When SrCuPF (P4/nmm, no. 129) is calculated with r2SCAN+rVV10, for the best-conducting or the mean polarisation, the lowest plasmon energy for the most conductive or the average polarisation is 1.75 eV.